Simulation summary

Task: estimate the PBE0-D3(BJ) result for gaseous NiI2.
Answer: μ 0.00 D, energy of the highest occupied molecular orbital (HOMO) -7.96 eV, calculated HOMO-LUMO gap 3.51 eV, zero-point energy, E<sub>ZPE</sub> 3.7 kJ mol⁻¹ and entropy S°(T) at T = 298 K 319 J/(mol K)

Q: What does PBE0-D3(BJ) give for gaseous TaF3?
A: The molecular dipole moment is 0.00 D, the HOMO eigenvalue is -5.94 eV, the calculated HOMO–LUMO gap is 3.76 eV, the E<sub>ZPVE</sub> is 16.0 kJ mol⁻¹, the entropy at 298 K and standard pressure is 306 J/(mol K) and the harmonic wavenumber of the strongest infrared band is 729 1/cm.

Q: What does ωB97M-V without VV10//ωB97X-D3(BJ) give for gaseous RhF4 (name: rhodium tetrafluoride)?
A: The electric dipole moment is 0.01 D.

Task: estimate the ωB97M-V without VV10//ωB97X-D3(BJ) result for gaseous IrCp(C4H6) (name: (butadiene)(cyclopentadienyl)iridium).
Answer: electric dipole moment 1.40 D

Q: What does scalar-relativistic r2SCAN give for an isolated pair of neutral H and Mn atoms (lowest electronic state found, positive if the Mn end is positive)?
A: The dipole moment μ at an interatomic distance of 0.05 Å is 0.33 D, the dipole moment μ at an interatomic distance of 0.07 Å is 0.45 D, the dipole moment μ at an interatomic distance of 0.1 Å is 0.51 D, the dipole moment μ at an interatomic distance of 0.125 Å is 0.54 D, the dipole moment μ at an interatomic distance of 0.15 Å is 0.58 D and the dipole moment μ at an interatomic distance of 0.2 Å is 0.67 D.

Task: estimate the PBE0-D3(BJ) result for gaseous Ru(CO)4(SMe2).
Answer: molecular dipole moment 4.99 D, HOMO eigenvalue -6.29 eV, calculated HOMO–LUMO gap 4.89 eV, E<sub>ZPVE</sub> 291.0 kJ mol⁻¹, entropy at 298 K and standard pressure 520 J/(mol K) and harmonic wavenumber of the strongest infrared band 2061 1/cm

Task: estimate the PBE0-D3(BJ) result for gaseous CH3.
Answer: μ 0.00 D, energy of the highest occupied molecular orbital (HOMO) -6.82 eV, calculated HOMO-LUMO gap 5.20 eV, zero-point energy, E<sub>ZPE</sub> 78.2 kJ mol⁻¹ and entropy S°(T) at T = 298 K 195 J/(mol K)

Task: estimate the scalar-relativistic r2SCAN result for the Mg + Mn system (two neutral atoms in free space) (lowest-energy state found, μ > 0 for Mn(δ+) polarity).
Answer: dipole moment μ at an interatomic distance of 0.15 Å 0.61 D, dipole moment μ at an interatomic distance of 0.2 Å 1.57 D, dipole moment μ at an interatomic distance of 0.25 Å 1.95 D, dipole moment μ at an interatomic distance of 0.3 Å 3.27 D, dipole moment μ at an interatomic distance of 0.35 Å 4.49 D and dipole moment μ at an interatomic distance of 0.4 Å 4.06 D